Computed values

Within HSE06 with spin–orbit coupling, Al2SrSi2 (#164) is found to have a carrier concentration n = p in the undoped material at 300 K of 4.2e+19 cm^-3, a carrier concentration n = p in the undoped material at 600 K of 7.1e+19 cm^-3 and a carrier concentration n = p in the undoped material at 900 K of 1.1e+20 cm^-3.

Nowotny–Juza lithium zinc arsenide was studied in HSE06 with spin–orbit coupling, where its carrier concentration n = p in the undoped material at 900 K equals 3.6e+15 cm^-3.

Au2SrO4 (#88) was studied in r2SCAN with spin–orbit coupling, where its carrier concentration n = p in the undoped material at 900 K equals 1.1e+16 cm^-3.

Within HSE06 with spin–orbit coupling, yttrium(III) selenide (#12) is found to have a carrier concentration n = p in the undoped material at 900 K of 7.3e+14 cm^-3.

Within HSE06 with spin–orbit coupling, ordered Ge0.3125Si0.6875 (#1) is found to have a carrier concentration n = p in the undoped material at 600 K of 2.5e+15 cm^-3 and a carrier concentration n = p in the undoped material at 900 K of 1.5e+17 cm^-3.

Sr2Bi (I4/mmm) was studied in r2SCAN with spin–orbit coupling (remark: The undoped crystal's own electrons and holes change the coefficient by 10 μV/K or more up to 10²⁰ per cm³ at 300 K, up to 10²¹ at 600 K and up to 10²¹ at 900 K, and the second set's often at heavier doping and lower temperature too. Those values, of which some even have their sign reversed, hang on the overlap, and on giving electrons and holes the same relaxation time. r2SCAN can close a real gap. HSE06 gives these bands no gap), where its carrier concentration n = p in the undoped material at 300 K equals 1.4e+20 cm^-3, its carrier concentration n = p in the undoped material at 600 K equals 2.7e+20 cm^-3 and its carrier concentration n = p in the undoped material at 900 K equals 3.9e+20 cm^-3.

Within r2SCAN with spin–orbit coupling, Na2AgSb (Cmcm) (remark: The undoped crystal's own electrons and holes change the coefficient by 10 μV/K or more up to 10¹⁸ per cm³ at 900 K, and the second set's often at heavier doping and lower temperature too. Those values hang on the gap, and on giving electrons and holes the same relaxation time. r2SCAN usually makes a gap too narrow. HSE06 gives these bands a gap of 0.99 eV) is found to have a carrier concentration n = p in the undoped material at 600 K of 1.5e+16 cm^-3 and a carrier concentration n = p in the undoped material at 900 K of 5.4e+17 cm^-3.

Within HSE06 with spin–orbit coupling, bismuth(III) selenide (#11) is found to have a carrier concentration n = p in the undoped material at 600 K of 1.4e+17 cm^-3 and a carrier concentration n = p in the undoped material at 900 K of 2.5e+18 cm^-3.

Within r2SCAN with spin–orbit coupling, Cu2K2GeS4 (#13) is found to have a carrier concentration n = p in the undoped material at 900 K of 1.2e+16 cm^-3.

inverse spinel zinc orthostannate (#74) was studied in r2SCAN with spin–orbit coupling, where its carrier concentration n = p in the undoped material at 900 K equals 6.2e+15 cm^-3.

AgSbS (Pnma) was studied in r2SCAN with spin–orbit coupling (remark: The undoped crystal's own electrons and holes change the coefficient by 10 μV/K or more up to 10¹⁸ per cm³ at 300 K, up to 10¹⁹ at 600 K and up to 10²⁰ at 900 K, and the second set's often at heavier doping and lower temperature too. Those values, of which some even have their sign reversed, hang on the gap, and on giving electrons and holes the same relaxation time. r2SCAN usually makes a gap too narrow. HSE06 gives these bands a gap of 0.70 eV), where its carrier concentration n = p in the undoped material at 300 K equals 1.1e+17 cm^-3, its carrier concentration n = p in the undoped material at 600 K equals 4.2e+18 cm^-3 and its carrier concentration n = p in the undoped material at 900 K equals 2e+19 cm^-3.

SnSc2Te4 (#12) was studied in HSE06 with spin–orbit coupling, where its carrier concentration n = p in the undoped material at 300 K equals 5.2e+16 cm^-3, its carrier concentration n = p in the undoped material at 600 K equals 2.4e+18 cm^-3 and its carrier concentration n = p in the undoped material at 900 K equals 1.2e+19 cm^-3.

enargite Cu3AsS4 was studied in r2SCAN with spin–orbit coupling (remark: The undoped crystal's own electrons and holes change the coefficient by 10 μV/K or more up to 10¹⁸ per cm³ at 300 K, up to 10²⁰ at 600 K and up to 10²⁰ at 900 K, and the second set's often at heavier doping and lower temperature too. Those values, of which some even have their sign reversed, hang on the gap, and on giving electrons and holes the same relaxation time. r2SCAN usually makes a gap too narrow. HSE06 gives these bands a gap of 0.94 eV), where its carrier concentration n = p in the undoped material at 300 K equals 2.7e+17 cm^-3, its carrier concentration n = p in the undoped material at 600 K equals 9.8e+18 cm^-3 and its carrier concentration n = p in the undoped material at 900 K equals 5.2e+19 cm^-3.

Within HSE06 with spin–orbit coupling, RuBiTe (#14) is found to have a carrier concentration n = p in the undoped material at 600 K of 6.1e+16 cm^-3 and a carrier concentration n = p in the undoped material at 900 K of 2e+18 cm^-3.

InBiSe3 (#36) was studied in r2SCAN with spin–orbit coupling (remark: The undoped crystal's own electrons and holes change the coefficient by 10 μV/K or more up to 10¹⁸ per cm³ at 900 K, and the second set's often at heavier doping and lower temperature too. Those values hang on the gap, and on giving electrons and holes the same relaxation time. r2SCAN usually makes a gap too narrow. HSE06 gives these bands a gap of 1.15 eV), where its carrier concentration n = p in the undoped material at 600 K equals 3.7e+15 cm^-3 and its carrier concentration n = p in the undoped material at 900 K equals 2.4e+17 cm^-3.

Within r2SCAN with spin–orbit coupling, pavonite (Bi3AgS5) (remark: The undoped crystal's own electrons and holes change the coefficient by 10 μV/K or more up to 10¹⁹ per cm³ at 600 K and up to 10²⁰ at 900 K, and the second set's often at heavier doping and lower temperature too. Those values, of which some even have their sign reversed, hang on the gap, and on giving electrons and holes the same relaxation time. r2SCAN usually makes a gap too narrow. HSE06 gives these bands a gap of 0.64 eV) is found to have a carrier concentration n = p in the undoped material at 300 K of 2.3e+16 cm^-3, a carrier concentration n = p in the undoped material at 600 K of 2.2e+18 cm^-3 and a carrier concentration n = p in the undoped material at 900 K of 1.4e+19 cm^-3.